First-principles data

## three-coordinate N bonded to three Si atoms in place of a dangling-bond Si near the Si2N2O/Si(001) boundary, 1.0 Å on the silicon side of interface no. 2
DFT-r2SCAN results
remark: one site in one model; not checked against measurements
passivation reaction energy (negative if exothermic) exchanging atoms with N2 molecules and Si (Fermi level at mid-gap of Si): 0.12 eV